DFT results

Si(100)-(2×1), with one H on each dimer atom, etch step (*Si)2(*SiH)Si• + HBr(g) → (*Si)2(*SiH)SiBr + H(g) (the dangling bond taking Br from HBr), 1.18 nm² cell by RPBE//r2SCAN+rVV10 (remark: not checked against measurements) → adsorption energy of the pre-reaction complex (negative if exothermic) -0.07 eV, reaction energy ΔEr (free reactants → free products) 0.51 eV, reaction energy ΔEr (free reactants to adsorbed products, desorption excluded) 0.57 eV, desorption energy E_des of the volatile product -0.06 eV
baddeleyite (zirconium(IV) oxide), point defect Tc_Zr, net spin 3 μB at charge 0 and 2 μB at charge -1 by HISS (remark: such barriers missed their lab check, and real ones can be far lower) → electron capture barrier Eb (classical, CCD, initial charge state q = 0) 0.23 eV, non-radiative electron-capture barrier by Marcus theory, starting from charge state 0 0.20 eV
InGaZnO4 (indium gallium zinc oxide) (space group P2/m), nearest-neighbor Li_Zn–Sn_Ga pair, Ga and Zn ordered in rows, charge +1, spin 1/2, about C1 symmetry, nucleus: Ga with 5 O at 1.86 to 2.10 Å, 1.98 Å from the atom with the most spin by r2SCAN on HSE06 geometries → ⁶⁹Ga quadrupole coupling constant 19.7 MHz, site spin magnetisation (Voronoi-cell integration) -0.010 electrons
CH3N* → CH3* + N* on the Al-terminated D0₂₃ ZrAl3(110) surface by harmonic transition-state theory on RPBE//rev-vdW-DF2 → base-10 logarithm of the forward reaction rate constant in s⁻¹ at 200 °C -1.9, base-10 logarithm of the forward reaction rate constant in s⁻¹ at 300 °C 1.0, base-10 logarithm of the forward reaction rate constant in s⁻¹ at 400 °C 3.0, log₁₀(k_−1/s⁻¹), reverse step, per site with θ = 1 for each reacting adsorbate, T = 300 °C -3.6
fluorinated bixbyite In2O3(111), 3.4 bridge-bonded F per nm², recoil ejection of O from the surface, kick along the outward normal to the O atom, which has 4 O-In bonds to the surface and lies 1.83 Å below the highest atom, 1.78 nm² cell at 0 K, one trajectory after a recoil of 8.18 eV by r2SCAN molecular dynamics → height gained by the oxygen atom after 62.97 fs 3.56 Å, height gained by the oxygen atom after 79.06 fs 4.01 Å
V_As near the interface of coherently strained In0.5Al0.5As on In0.5Ga0.5As(001), 0.7 Å into the In0.5Ga0.5As from interface 1, at a site bonded to 1 Al + 1 Ga + 2 In by TASK (remark: one site in one model; the defect moves or rebonds away from this site; not converged with the cell's size; the same calculation in HSE06 missed its lab check) → U_eff (q = -2) -0.10 eV
Ir interstitial in a-Nb2O5, mean over cells' lowest sites by PBEsol on r2SCAN geometries (remark: not checked against measurements; a learned potential made the glass) → transition level ε(+3/+1) measured from the VBM 1.77 eV
SiFI2 adsorbate on the Co/Si-terminated CoSi2(110) facet by r2SCAN+rVV10//rev-vdW-DF2 (remark: the same calculation in rev-vdW-DF2 missed its lab check) → formation energy w.r.t. HF(g) + SiH4(g) + HI(g) + H2(g) -4.48 eV